Calculated properties

Compound; Space group; Case; Functional; Result
Ni3Ag3Sn2; P4mm; at 10 GPa; PBE; cell volume per atom 15.0 A^3/atom
WMoRu2Co4; Amm2; +3% biaxial strain in the (001) plane; r2SCAN; density of states within about 0.2 eV of the Fermi energy 0.780 states/eV per atom